## gas-phase reaction Al(acac)(CH3)2 → Al(CH3)2 + acac, acac: acetylacetonate
PBE0-D3(BJ) results
remark: not checked against measurements
reaction enthalpy at 298 K: 557.8 kJ/mol
reaction entropy at 298 K and 1 bar: 213 J/(mol K)